Relaxed structures from a DFT study of B on C's site next to B on Si's site in SiC (F-43m); 3C polytype

They can include metastable forms, forms that only their symmetry keeps from distorting, and reference structures, such as a clean host or a free molecule. Many lattices were held, and may come from another functional. Learned potentials proposed many of the starting structures, and made any amorphous part.

A supercell with the defect (2 B, 44 C and 44 Si atoms), relaxed in r2SCAN:
90
Lattice="6.535 6.535 -4.3567 -6.535 4.3567 -6.535 -6.535 4.3567 6.535" pbc="T T T"
C -1.089 9.799 -9.805
Si -2.173 10.897 -8.728
C -1.084 7.624 -7.636
C -3.259 9.816 -7.631
C 1.09 9.794 -7.621
Si -2.164 8.718 -6.554
Si -4.357 10.908 -6.551
Si -4.393 6.548 -6.512
Si -0.006 6.541 -6.53
Si 2.181 8.709 -6.531
C -3.242 7.627 -5.48
C -5.445 9.826 -5.478
C -1.087 9.821 -5.469
C -3.252 11.988 -5.47
C -1.093 5.444 -5.446
C -5.543 5.526 -5.364
C 1.086 7.628 -5.443
C -5.447 14.168 -5.437
B -6.781 6.289 -4.602
Si -2.183 6.534 -4.357
Si 2.171 6.534 -4.358
Si 6.524 6.539 -4.352
Si -0.006 8.722 -4.362
Si -4.316 8.752 -4.433
Si -6.535 10.886 -4.354
Si -2.167 10.907 -4.372
Si -4.349 13.072 -4.364
Si -4.394 4.377 -4.341
C -7.545 5.525 -3.364
C -1.081 3.256 -3.27
C -3.242 5.411 -3.265
C 1.083 5.448 -3.268
C -1.095 7.623 -3.269
C 3.263 7.623 -3.269
C -7.662 9.825 -3.262
C -3.247 9.821 -3.271
C 1.083 9.797 -3.262
C -5.439 11.976 -3.277
B -5.328 7.74 -3.151
Si -2.162 4.337 -2.176
Si -6.523 4.378 -2.212
Si 2.175 4.365 -2.183
Si -8.692 6.547 -2.213
Si -0.006 6.53 -2.172
Si -2.179 8.711 -2.181
Si 2.171 8.715 -2.178
Si -8.74 10.903 -2.172
Si -4.356 10.889 -2.184
Si -6.528 13.064 -2.185
Si -4.316 6.459 -2.14
Si -6.613 8.749 -2.14
C -1.088 1.086 -1.093
C -3.256 3.26 -1.077
C 1.09 3.27 -1.096
C -5.444 5.413 -1.065
C -1.085 5.422 -1.072
C -7.66 7.626 -1.063
C -3.246 7.622 -1.07
C 1.083 7.633 -1.094
C -9.829 9.808 -1.069
C -5.441 9.816 -1.075
C -1.091 9.803 -1.089
C -3.27 11.981 -1.089
Si -2.172 2.162 0.006
Si -4.356 4.339 0.015
Si 0.012 4.322 0.022
Si -6.534 6.537 -0.005
Si -2.165 6.519 0.013
Si -8.74 8.716 0.016
Si -4.356 8.708 -0.001
Si -0.005 8.717 0.004
Si -2.181 10.89 -0.004
C -3.25 5.421 1.094
C -7.627 5.456 1.087
C -9.833 7.64 1.1
C -5.44 7.618 1.085
C -1.086 7.623 1.095
C -3.269 9.804 1.09
C -1.01 3.169 1.17
Si -2.158 4.32 2.192
Si -6.539 4.359 2.177
Si -8.724 6.542 2.177
Si -4.349 6.525 2.177
Si -6.535 8.709 2.175
Si -2.181 8.709 2.177
C -3.277 3.267 3.269
C -5.444 5.442 3.265
C -3.28 7.632 3.266
Si -4.359 4.359 4.36
Si -6.529 6.531 4.352

A supercell with the defect (2 B, 44 C and 44 Si atoms), relaxed in HSE06:
90
Lattice="6.535 6.535 -4.3567 -6.535 4.3567 -6.535 -6.535 4.3567 6.535" pbc="T T T"
C -1.089 9.798 -9.805
Si -2.172 10.898 -8.729
C -1.084 7.624 -7.637
C -3.259 9.816 -7.631
C 1.089 9.794 -7.621
Si -2.164 8.718 -6.555
Si -4.357 10.909 -6.552
Si -4.394 6.548 -6.511
Si -0.005 6.541 -6.529
Si 2.181 8.709 -6.53
C -3.242 7.626 -5.481
C -5.445 9.827 -5.478
C -1.087 9.822 -5.47
C -3.252 11.988 -5.47
C -1.092 5.444 -5.446
C -5.545 5.528 -5.363
C 1.085 7.628 -5.443
C -5.447 14.168 -5.437
B -6.787 6.283 -4.608
Si -2.183 6.533 -4.357
Si 2.171 6.534 -4.358
Si 6.523 6.539 -4.352
Si -0.006 8.722 -4.362
Si -4.313 8.756 -4.435
Si -6.535 10.886 -4.354
Si -2.167 10.907 -4.371
Si -4.349 13.073 -4.364
Si -4.395 4.377 -4.341
C -7.543 5.527 -3.366
C -1.081 3.256 -3.27
C -3.242 5.41 -3.265
C 1.083 5.448 -3.268
C -1.094 7.623 -3.27
C 3.262 7.623 -3.269
C -7.663 9.826 -3.262
C -3.247 9.821 -3.271
C 1.083 9.797 -3.262
C -5.439 11.977 -3.277
B -5.327 7.742 -3.149
Si -2.161 4.336 -2.176
Si -6.523 4.378 -2.213
Si 2.175 4.365 -2.183
Si -8.692 6.547 -2.214
Si -0.006 6.529 -2.172
Si -2.179 8.711 -2.181
Si 2.171 8.715 -2.178
Si -8.741 10.904 -2.171
Si -4.356 10.889 -2.184
Si -6.528 13.064 -2.185
Si -4.313 6.456 -2.137
Si -6.616 8.752 -2.137
C -1.088 1.086 -1.093
C -3.255 3.26 -1.077
C 1.09 3.27 -1.096
C -5.444 5.413 -1.065
C -1.085 5.422 -1.072
C -7.661 7.626 -1.063
C -3.247 7.621 -1.07
C 1.083 7.633 -1.094
C -9.83 9.808 -1.068
C -5.442 9.815 -1.075
C -1.092 9.803 -1.089
C -3.27 11.981 -1.089
Si -2.172 2.161 0.006
Si -4.355 4.338 0.015
Si 0.012 4.321 0.022
Si -6.534 6.537 -0.005
Si -2.165 6.52 0.013
Si -8.74 8.716 0.016
Si -4.356 8.708 -0.002
Si -0.005 8.717 0.004
Si -2.181 10.89 -0.004
C -3.249 5.42 1.094
C -7.627 5.456 1.087
C -9.834 7.641 1.1
C -5.44 7.618 1.085
C -1.086 7.623 1.095
C -3.269 9.804 1.09
C -1.008 3.168 1.171
Si -2.157 4.319 2.192
Si -6.54 4.359 2.177
Si -8.724 6.543 2.177
Si -4.349 6.524 2.176
Si -6.534 8.709 2.175
Si -2.181 8.709 2.177
C -3.277 3.267 3.269
C -5.444 5.442 3.265
C -3.28 7.632 3.266
Si -4.359 4.359 4.36
Si -6.529 6.531 4.352

A supercell with the defect (2 B, 44 C and 44 Si atoms), relaxed in PBEsol:
90
Lattice="6.535 6.535 -4.3567 -6.535 4.3567 -6.535 -6.535 4.3567 6.535" pbc="T T T"
C -1.085 9.803 -9.801
Si -2.167 10.903 -8.725
C -1.082 7.625 -7.637
C -3.256 9.819 -7.629
C 1.091 9.795 -7.618
Si -2.163 8.718 -6.554
Si -4.357 10.909 -6.55
Si -4.391 6.548 -6.51
Si -0.006 6.538 -6.533
Si 2.182 8.709 -6.529
C -3.239 7.626 -5.481
C -5.445 9.829 -5.478
C -1.086 9.821 -5.469
C -3.252 11.988 -5.47
C -1.091 5.443 -5.446
C -5.54 5.538 -5.353
C 1.087 7.626 -5.444
C -5.446 14.171 -5.434
B -6.763 6.309 -4.583
Si -2.183 6.534 -4.357
Si 2.172 6.535 -4.357
Si -4.329 8.74 -4.431
Si -0.006 8.722 -4.363
Si -6.536 10.885 -4.354
Si -2.17 10.903 -4.372
Si -4.348 13.072 -4.364
Si -4.393 4.379 -4.341
C -7.535 5.536 -3.361
C -1.079 3.255 -3.27
C -3.239 5.41 -3.265
C 1.084 5.45 -3.267
C -1.094 7.623 -3.269
C 3.267 7.626 -3.266
C -7.663 9.828 -3.262
C -3.253 9.814 -3.273
C 1.083 9.796 -3.262
C -5.438 11.977 -3.278
B -5.386 7.682 -3.208
Si -2.16 4.337 -2.176
Si -6.524 4.38 -2.21
Si 2.178 4.368 -2.181
Si -8.691 6.546 -2.211
Si -4.328 6.461 -2.152
Si -0.006 6.531 -2.171
Si -6.613 8.736 -2.152
Si -2.183 8.709 -2.183
Si 2.171 8.716 -2.176
Si -8.74 10.904 -2.17
Si -4.357 10.885 -2.186
Si -6.524 13.064 -2.184
C -1.084 1.09 -1.09
C -3.253 3.261 -1.075
C 1.092 3.272 -1.095
C -5.444 5.413 -1.062
C -1.085 5.422 -1.072
C -7.662 7.626 -1.06
C -3.252 7.62 -1.076
C 1.083 7.635 -1.093
C -9.829 9.808 -1.068
C -5.443 9.808 -1.082
C -1.093 9.804 -1.089
C -3.27 11.979 -1.09
Si -0.008 0.009 0.01
Si -2.167 2.165 0.011
Si -4.355 4.339 0.016
Si 0.012 4.324 0.023
Si -6.535 6.537 -0.005
Si -2.169 6.52 0.01
Si -8.739 8.716 0.017
Si -4.357 8.707 -0.005
Si -0.006 8.719 0.005
Si -2.181 10.891 -0.003
C -3.249 5.421 1.094
C -7.629 5.454 1.087
C -9.834 7.641 1.101
C -5.439 7.618 1.086
C -1.088 7.625 1.094
C -3.268 9.805 1.09
C -1 3.172 1.179
Si -2.156 4.321 2.191
Si -6.54 4.359 2.176
Si -8.724 6.542 2.177
Si -4.348 6.525 2.177
Si -6.533 8.709 2.176
Si -2.181 8.711 2.178
C -3.276 3.268 3.27
C -5.443 5.441 3.264
C -3.279 7.635 3.267
Si -4.357 4.36 4.361
Si -6.525 6.533 4.351

A supercell with the defect (2 B, 44 C and 44 Si atoms), relaxed in RPBE:
90
Lattice="6.535 6.535 -4.3567 -6.535 4.3567 -6.535 -6.535 4.3567 6.535" pbc="T T T"
C -1.086 9.802 -9.802
Si -2.168 10.902 -8.725
C -1.083 7.624 -7.637
C -3.256 9.819 -7.629
C 1.091 9.795 -7.619
Si -2.163 8.718 -6.554
Si -4.357 10.909 -6.55
Si -4.391 6.547 -6.51
Si -0.006 6.538 -6.533
Si 2.182 8.709 -6.529
C -3.24 7.626 -5.48
C -5.446 9.828 -5.478
C -1.086 9.821 -5.469
C -3.252 11.988 -5.47
C -1.091 5.443 -5.446
C -5.539 5.536 -5.355
C 1.087 7.627 -5.444
C -5.446 14.171 -5.434
B -6.765 6.306 -4.585
Si -2.183 6.534 -4.357
Si 2.172 6.535 -4.357
Si -4.328 8.741 -4.431
Si -0.006 8.721 -4.363
Si -6.536 10.885 -4.354
Si -2.17 10.903 -4.372
Si -4.349 13.072 -4.364
Si -4.393 4.378 -4.341
C -7.536 5.534 -3.36
C -1.08 3.256 -3.27
C -3.24 5.411 -3.265
C 1.084 5.45 -3.267
C -1.094 7.623 -3.269
C 3.266 7.625 -3.266
C -7.663 9.827 -3.262
C -3.253 9.814 -3.273
C 1.083 9.796 -3.262
C -5.439 11.977 -3.278
B -5.377 7.692 -3.199
Si -2.16 4.337 -2.176
Si -6.524 4.38 -2.21
Si 2.177 4.368 -2.181
Si -8.691 6.546 -2.211
Si -4.328 6.461 -2.151
Si -0.006 6.531 -2.171
Si -6.613 8.738 -2.151
Si -2.183 8.709 -2.183
Si 2.171 8.716 -2.176
Si -8.74 10.904 -2.17
Si -4.357 10.886 -2.186
Si -6.525 13.064 -2.184
C -1.085 1.089 -1.09
C -3.253 3.26 -1.075
C 1.092 3.272 -1.095
C -5.444 5.413 -1.063
C -1.085 5.422 -1.072
C -7.661 7.625 -1.061
C -3.252 7.62 -1.076
C 1.083 7.635 -1.093
C -9.829 9.808 -1.068
C -5.443 9.809 -1.082
C -1.093 9.803 -1.09
C -3.27 11.98 -1.09
Si -0.008 0.009 0.01
Si -2.167 2.165 0.011
Si -4.355 4.34 0.015
Si 0.011 4.324 0.023
Si -6.535 6.537 -0.005
Si -2.169 6.52 0.01
Si -8.739 8.716 0.017
Si -4.357 8.707 -0.005
Si -0.006 8.719 0.005
Si -2.181 10.891 -0.003
C -3.249 5.421 1.094
C -7.629 5.454 1.087
C -9.834 7.64 1.101
C -5.44 7.618 1.086
C -1.088 7.625 1.094
C -3.268 9.804 1.09
C -1.001 3.173 1.178
Si -2.157 4.321 2.191
Si -6.54 4.359 2.176
Si -8.724 6.542 2.177
Si -4.348 6.525 2.177
Si -6.533 8.709 2.175
Si -2.181 8.711 2.178
C -3.276 3.268 3.27
C -5.444 5.441 3.264
C -3.279 7.634 3.267
Si -4.358 4.36 4.361
Si -6.526 6.533 4.352
